Computed values

| Compound | System | Theory | Remark | C_Q(⁷¹Ga) [MHz] |
|---|---|---|---|---|
| amorphous InGaZnO_x (In/Ga/Zn molar ratio 1/1/4) | Ga atom (bonded to 4 O at 1.84 to 1.87 Å), quenched structure 4, no defects | r2SCAN with semicore states | such values missed their lab check; a learned potential made the glass | 8.8 |
| amorphous oxide of Ga and Zn in the atomic ratio 5:1 | Ga atom (bonded to 4 O at 1.79 to 1.88 Å), quenched structure 1, no defects | r2SCAN with semicore states | such values missed their lab check; a learned potential made the glass; the sign means little, as η is near 1 | 17.0 |